{"compound": "SiOCH, modeled as methylated amorphous SiO2 with 2.8 Si-CH3 and 1.4 OH per nm²", "system": "reaction AlH3(NMe3) → AlH3* + NMe3 (AlH3(NMe3) = trihydrido(trimethylamine)aluminium), surface cell area 1.45 nm²", "method": "r2SCAN+rVV10", "remark": "one patch of a glass that a learned potential made; the saddle may be that of another motion; the slab may have a lower form", "Al–O separation at the saddle point for the bond that forms [Å]": 2.02, "Al–N separation at the saddle point for the bond that breaks [Å]": 3.37, "lower bound on the imaginary frequency of the transition state [cm^-1]": 85}
{"compound": "amorphous Al2O3 surface with an OH density of 7.2 nm⁻²", "system": "reaction AlMe3 → AlMe2* + Me* (AlMe3 = trimethylaluminium), surface cell area 1.11 nm²", "method": "r2SCAN+rVV10", "remark": "one patch of a glass that a learned potential made; other bonds change too; the slab has a lower form", "Al–O separation at the saddle point for the bond that forms [Å]": 3.02, "C–Al separation at the saddle point for the bond that forms [Å]": 2.42, "Al–C separation at the saddle point for the bond that breaks [Å]": 2.07, "lower bound on the imaginary frequency of the transition state [cm^-1]": 78}